- AgZn2BO4 (I-42m): PBEsol+U CBM effective mass 0.29 m_e
- MgZnO2 (Pmc21): DFT-HSE06 mean atomic volume 11.9 Å^3/atom
- LaHfAs2 (R-3m): MACE-MPA-0 (machine-learned potential) lowest Γ-point phonon frequency excluding acoustic modes (imaginary reported as negative) 89.86 1/cm
- PdTeO3 (P21/m), (001) biaxial strain, ε = +0.5%: rVV10 (remark: without LO-TO splitting) maximum zone-center phonon frequency (no LO-TO splitting) 621 1/cm
- β-strontium cyanamide (R-3m): optB88-vdW theoretical band-gap energy 3.19 eV
- magnesium orthosilicate (P-3m1), (0001) biaxial strain, ε∥ = +1.5%, ε⊥ = 0: DFT-r2SCAN mean NN distance 1.777 angstrom, shortest Si nearest-neighbour distance 1.620 angstrom, maximum first-shell Si–neighbour separation r_max 1.660 angstrom
- Rh2CuAl4 (P4/mmm): DFT-PBEsol electron-phonon resistivity at 300 K 13.6 μΩ·cm
- Ta2CdCl6 (C2/m), in the unit cell of V2CdCl6: rVV10 mean NN distance 2.573 angstrom, average distance from the Ta site to its 6 nearest neighbors 2.577 angstrom
- calcium trisulfide (Aea2): DFT-PBEsol (remark: doubtful) ⟨ε∞⟩ 6.899, orientationally averaged refractive index in the long-wavelength limit 2.627
- MoPd (Pmma): rev-vdW-DF2 heat of formation -0.04 eV per atom
- TaMo2N3 (Amm2): DFT-HSE06 theoretical band-gap energy 0.00 eV
- InAl3N4 (P3m1), +1.6% biaxial strain in the (0001) plane: DFT-HSE06 theoretical Eg^dir 2.678 eV